* gaseous P(CF3)2, name: bis(trifluoromethyl)phosphorus: binary-encounter-Bethe (BEB) theory on Hartree-Fock orbitals with an ωB97M-V threshold (remark: this method missed its lab check) σ_max (total electron-impact ionization) 10.7 Å²
* gaseous Nb(SH)5, name: pentakis(sulfanyl)niobium: binary-encounter-Bethe (BEB) theory on G0W0 levels//ωB97X-D3(BJ) (remark: not checked against measurements) σ_max (total electron-impact ionization) 27.0 Å², position of the maximum in the electron ionisation cross-section 60 eV